Task: estimate the DFT (r2SCAN) result for Al2 Cu1 Mg1 [Cmcm].
Answer: density 3.63 g/cm³, energy above competing phases -27 meV/atom, cohesive energy 3.39 eV/atom and states at Fermi level 0.27 per eV per atom

Q: What does r²SCAN+rVV10 give for Bi2 Ca1 Ni2 Zr1 [I4̄2d]?
A: The density is 8.76 g/cm³ and the cohesive energy is 4.43 eV/atom.